crystal	space group	case	functional	remark	enthalpy of formation [eV atom⁻¹]
Sr2HfTiO6	I4/m	-	MACE-MPA-0 (machine-learned potential)	-	-3.4
tetragonal CoCuAl2	P4/mmm	-	vdW-DF-cx	doubtful: it includes the strain energy of another functional's geometry	-0.4
rhombohedral AuInSn	R-3m	-	PET-OMAD-S (machine-learned potential)	-	-0.2
3R-NbSe2	-	atomically thin sheet, 1 layer	GGA-PBEsol	doubtful: it includes the strain energy of another functional's geometry	-0.9